First-principles data

## Lu2Si2O7 (space group C2/m), (110) surface, 5.3 Å film
DFT-PBE results
electron affinity (EA): 2.85 eV

## rhodium(III) oxide (Rh2O3) (space group No. 167), (0001) surface, 4.6 Å thick film
optB88-vdW results
electron affinity (EA): 5.10 eV

## MoWTe4 (space group No. 59), nanosheet, 4-layer-thick film
rVV10 results
electron affinity (EA): 4.00 eV

## cadmium metavanadate (CdV2O6) (space group No. 12), (010) surface, 3.6 Å thick film
DFT (r2SCAN) results
electron affinity (EA): 4.71 eV

## portlandite CaH2O2, nanosheet, 3-layer-thick film
HSE06@PBE results
electron affinity (EA): 0.85 eV

## TlCsClBr(110) surface (space group No. 99), 10.3 Å thick film
HSE06@PBE results
electron affinity (EA): 1.85 eV

## 3R-MoSSe (space group No. 160), nanosheet, 2-layer-thick film
DFT (r2SCAN) results
remark: doubtful
electron affinity (EA): 5.03 eV

## SnHfO4(100) surface (space group No. 65), 6.7 Å thick film
DFT (LDA) results
electron affinity (EA): 6.12 eV